First-principles data

Within optB86b-vdW, a two-dimensional structure of Bi$_3$SbTe$_6$ is found to have an ionization energy of 5.38 eV.